Calculated properties

According to RPBE, W₃Hf₂N₅ [No. 166] (remark: doubtful: it includes the strain energy of another functional's geometry) has a formation energy of -0.49 eV per atom. At the rev-vdW-DF2 level, PtSiCSn [P3m1] (remark: doubtful: it includes the strain energy of another functional's geometry) shows a formation energy of 0.15 eV per atom. At the PBE+D3(BJ) level, CsCl-type RbF shows a formation energy of -2.66 eV per atom. Experimentally, RbF (Fm-3m) has a formation enthalpy of -553.4 kJ/mol (298 K). According to GGA-PBE, ordered Si₀.₂₅Ge₀.₇₅ [No. 63] has a formation energy of 0.02 eV per atom. At the GGA-PBEsol level, MoTiN₂ [No. 164] shows a formation energy of -1.20 eV per atom. According to GGA-PBE, Zn6SeS2Te3 [P31m] has a formation energy of -0.57 eV per atom. According to MACE-MPA-0 (machine-learned potential), SnHfSrPbO₆ [No. 123] has a formation energy of -2.52 eV per atom. At the MACE-MPA-0 (machine-learned potential) level, ordered Sn₀.₅Si₀.₅O₂ [No. 65] shows a formation energy of -2.18 eV per atom. According to GGA-PBEsol, ordered GaAs₀.₅Sb₀.₅ [No. 156] has a formation energy of -0.17 eV per atom. At the PW91 level, ordered Cd₂Bi₃I₀.₅Cl₀.₅ [No. 5] (remark: doubtful: it includes the strain energy of another functional's geometry) shows a formation energy of -0.17 eV per atom. At the PBE+U level, HgEuO₂ [No. 182] shows a formation energy of -1.92 eV per atom. At the PBE+D3(BJ) level, CuAu-ordered InGaSb2 [P-4m2] (remark: doubtful: it includes the strain energy of another functional's geometry) shows a formation energy of -0.06 eV per atom. At the GGA-PBEsol level, ordered Ge₀.₅Si₅.₅C [No. 160] shows a formation energy of 0.26 eV per atom. At the GGA-PBEsol level, TiZr₄C₂N₃ [No. 139] shows a formation energy of -1.54 eV per atom. At the GGA-PBEsol level, HfZrMo2Si2 [Pmc21] shows a formation energy of -0.76 eV per atom. At the LDA level, Ge5C3 [P-43m] shows a formation energy of 0.61 eV per atom.